First-principles data

compound  symmetry  system  functional  remark  effective mass of electrons [m0]
Sr2HfTiO6  I4/m  -1% uniaxial strain along [110]  PBE  doubtful  0.82
ordered ZnS<sub>0.5</sub>Se<sub>0.5</sub>  P3m1  -4.5% equibiaxial strain in (0001)  PBE  -  0.15
MgCdZn<sub>2</sub>O<sub>4</sub>  P3m1  -  WC  -  0.14
sodium lanthanum oxide  R-3m  -  PBEsol  -  0.45